DFT results

O3ReSr (Pnma) by r2SCAN meta-GGA => density 8.40 g/cm³, cohesive energy 5.78 eV/atom
BeCaHP (P3m1) by r2SCAN+rVV10 => density 2.51 g/cm³, energy above competing phases -101 meV/atom, cohesive energy 3.91 eV/atom
OsSi2Ta4W2 (I4/mcm), non-spin-polarized by DFT (PBE) => density 15.15 g/cm³, cohesive energy 7.72 eV/atom, states at Fermi level 0.55 per eV per atom
InO3Ti (R-3), non-spin-polarized by r2SCAN+U => density 3.75 g/cm³
La2Te6Zr (P-62m) by DFT (PBE) => density 6.98 g/cm³, energy above competing phases 116 meV/atom, cohesive energy 4.36 eV/atom, states at Fermi level 0.63 per eV per atom
AsCoPd (P4/nmm) by r2SCAN meta-GGA => density 9.71 g/cm³, cohesive energy 4.18 eV/atom, states at Fermi level 0.188 per eV per atom
CrO6RaSi2 (P4/mmm) by r2SCAN+U => density 4.80 g/cm³, energy above competing phases 2 meV/atom
LiNdS2 (P4/nmm) by r2SCAN meta-GGA => density 3.78 g/cm³, energy above competing phases 128 meV/atom
RhPS (P213) by r2SCAN+rVV10 => density 6.11 g/cm³, energy above competing phases 16 meV/atom, cohesive energy 5.02 eV/atom [experiment: RhPS (pyrite type): density 6.14 g/cm³ (298 K, X-ray density)]
H7Mg2Mn (P42nm) by r2SCAN meta-GGA => density 2.52 g/cm³, energy above competing phases -5 meV/atom, cohesive energy 2.52 eV/atom
marcasite-type OsSb2 by DFT (PBE) => density 10.88 g/cm³, energy above competing phases 9 meV/atom, cohesive energy 4.59 eV/atom [experiment: density 11.31 g/cm³ (loellingite)]
Be2CaSe3 (Cmc21) by r2SCAN+rVV10 => density 3.84 g/cm³, energy above competing phases 137 meV/atom, cohesive energy 4.29 eV/atom
RbCuFeF6 (P1) by r2SCAN+U => density 3.81 g/cm³, energy above competing phases 4 meV/atom
F5ThTl (P21/m) by r2SCAN meta-GGA => density 7.38 g/cm³, cohesive energy 5.48 eV/atom
AgAs2FeNa2 (P-4m2) by r2SCAN meta-GGA => density 4.87 g/cm³, energy above competing phases 46 meV/atom, cohesive energy 2.90 eV/atom
ilmenite IrMnO3 by r2SCAN+U => density 8.86 g/cm³, energy above competing phases 140 meV/atom, states at Fermi level 0.44 per eV per atom
LiGdS2 (I41/amd) by r2SCAN meta-GGA => density 4.47 g/cm³, energy above competing phases -29 meV/atom, cohesive energy 4.95 eV/atom
BCoO3 (P63/m) by r2SCAN+U => density 4.33 g/cm³, energy above competing phases 127 meV/atom
Br3GeTl (Pnma) by r2SCAN+rVV10 => density 5.79 g/cm³, energy above competing phases -13 meV/atom, cohesive energy 2.92 eV/atom
demicheleite-(I) (BiIS) by r2SCAN+D4 => density 6.48 g/cm³, energy above competing phases -15 meV/atom [experiment: density 6.87 g/cm³ (298 K, X-ray)]
LuPa2Sc2Pt5 (P21/m) by r2SCAN meta-GGA => density 13.79 g/cm³, energy above competing phases -10 meV/atom, cohesive energy 6.59 eV/atom, states at Fermi level 0.69 per eV per atom
Li4Tl2BiSb (P4/mmm) by DFT (PBE) => density 7.04 g/cm³, energy above competing phases 22 meV/atom, cohesive energy 2.36 eV/atom, states at Fermi level 0.004 per eV per atom
HORb (R3m) by r2SCAN+rVV10 => density 3.42 g/cm³, energy above competing phases 60 meV/atom, cohesive energy 3.40 eV/atom [experiment: HORb (P21/m): density 3.202 g/cm³ (284 K)]
Cl5CsHg4 (Immm) by r2SCAN+rVV10 => density 5.91 g/cm³, energy above competing phases 61 meV/atom, cohesive energy 2.03 eV/atom